Calculated properties

Crystal  Space group  System  Method  Computed band-gap energy [eV]  expt.
manganese disilicide  Fm-3m  -  HSE06  0.00  -
Hf<sub>3</sub>In<sub>2</sub>Al  P4/mmm  -  HSE06  0.00  -
Y<sub>6</sub>Pd<sub>2</sub>LiZn<sub>3</sub>  I4mm  -  r2SCAN  0.00  -
Rb2RuO2Cl4  I4/mmm  on the lattice of Cs2RuO2Cl4  LDA  1.18  -
inverse perovskite La<sub>3</sub>InO  -  at 1 gigapascals  WC  0.00  La3InO (perovskite, Pm-3m) at ambient pressure: band gap = 0 eV (a metal, no gap)
Ga2Al2AsP3  P3m1  -  HSE06  1.93  -
ordered HgSe<sub>0.125</sub>Te<sub>0.875</sub>  P-4m2  cell parameters taken from Cd<sub>8</sub>SeTe<sub>7</sub>  HSE06  0.00  -
KTlI<sub>2</sub>  R3m  uniaxial strain ∥ [11-20]: +3%  HSE06  3.58  -
ZrPt<sub>2</sub>S<sub>2</sub>Se<sub>4</sub>  P3m1  under +3% shear between [11-20] and [1-100]  r2SCAN+rVV10  0.00  -
Zr<sub>2</sub>VC<sub>2</sub>N  I4/mmm  -  BEEF-vdW  0.00  -
BaFeRhP<sub>2</sub>  I-4m2  -  PBEsol  0.00  -
GaAl4As4Sb  I-4m2  -  PBEsol+SOC  0.68  -
BiSbGeO5  Cm  +2.4% uniaxial strain along [001], other dimensions held  r2SCAN  2.73  -
SrAuGa<sub>3</sub>  I4mm  cell parameters taken from SrNiGa<sub>3</sub>  HSE06  0.00  -
bismuth niobate  C2/c  ε<sub>biax</sub> = -2% in the (001) plane  LC-ωPBE  8.81  unstrained BiNbO4 (phase not stated): band gap = 3.5 eV
ordered Sc<sub>0.25</sub>In<sub>0.25</sub>Al<sub>0.5</sub>N  R-3m  at 5 gigapascals  r2SCAN  1.92  -